First-principles data

Calculations on an O vacancy near the interface of amorphous Al2O3 on bixbyite In2O3(001) (7.3 Å into the bixbyite In2O3 from interface 1, at a site bonded to 4 In) with TASK (remark: one site in one model; the same calculation in HSE06 missed its lab check) yield a charge-transition level (+1/0) above the valence band edge of bixbyite In2O3 of 2.22 eV.